DFT results

Q: What does G0W0@r²SCAN give for cesium titanium oxide (Cs2TiO3) (Cmce) (gap: G0W0)?
A: The calculated minimum direct G0W0 band gap without excitonic effects is 6.52 eV.

Task: estimate the G0W0@r²SCAN result for lithium titanium oxide (Li4TiO4) (Cmcm) (gap: G0W0).
Answer: calculated minimum direct G0W0 band gap without excitonic effects 7.86 eV